Simulation summary

formula & space group & case & functional & remark & result \\
\hline
MoPI & P6$_3$mc, hexagonal & - & DFT-LDA & - & C$_{33}$ 143.3 GPa; C$_{44}$ 38.11 GPa \\
H$_2$MnO$_2$ & - & neutral O vacancy defect (VO) in a sheet, vs. pure elements, 35 atoms/cell & r²SCAN+rVV10 & not the ground state; doubtful: it includes the strain energy of another functional's geometry & formation energy E$_f$ 3.74 eV \\